DFT results

WSi₇C₈ [Pm, #6], Ge replacing C (Ge_C) (site 2 of 8), 1/16 substitution
functional: DFT-HSE06
density of states within about 0.4 eV of the Fermi level: 0.091 states/eV per atom

(0001) PdCu₃ surface [P6₃/mmc, #194], 8.4 Å thick
functional: DFT-PBEsol
surface energy: 1.65 J/m2

(112̄0) Na₆AsBi surface [P6̄m2, #187], 10.5 Å thick
functional: DFT-PBEsol
ionization energy: 3.33 eV

(110) Ba₅Ag surface [P4/mmm, #123], 11.7 Å thick
functional: DFT-HSE06
density of states within about 0.2 eV of the Fermi level: 1.125 states/eV per atom

MoPt₄ [I4/m, #87]
functional: DFT-PBEsol
density of states within about 0.4 eV of the Fermi level: 0.884 states/eV per atom

TiRh₄Zn₂Ge [P4/mmm, #123], Pb replacing Ge (Pb_Ge), 1/4 substitution
functional: DFT-r2SCAN
substitution energy: 1.74 eV

Cu₄In₃AlO₈ [C2/m, #12], neutral In monovacancy (V_In) (site 1 of 2), supercell of 32 atoms
functional: DFT-PBEsol
net spin moment of the cell: 3 μB
largest spin moment on one atom: 0.320 μB

Pd₃In [Pm3̄m, #221], Cu replacing In (Cu_In), dopant: Cu, 12.5%
functional: DFT-PBEsol
density of states within about 0.4 eV of the Fermi level: 0.818 states/eV per atom

(100) YbCu₂Si₂ surface [I4/mmm, #139], 5.9 Å thick
functional: HISS
remark: doubtful: it includes the strain energy of another functional's geometry
surface energy: 1.45 J/m2

Nb₅WC₃ [P3m1, #156], neutral Nb-on-W antisite (Nb_W), supercell of 36 atoms
functional: r2SCAN+SOC
density of states within about 0.4 eV of the Fermi level: 0.389 states/eV per atom

Mg₃CdSn₂O₈ [C2/m, #12], In replacing Sn (In_Sn), 1/4 substitution
functional: DFT-r2SCAN
lattice constant a: 10.68 Å
lattice constant b: 6.279 Å
lattice constant c: 6.132 Å
mean distance from the doped site to its 6 nearest neighbours: 2.174 Å
change in volume per atom: 0.027 %

(100) Y₂Ni₂Cu₃ surface [C2/m, #12], 13.2 Å thick
functional: HISS
density of states within about 0.2 eV of the Fermi level: 0.327 states/eV per atom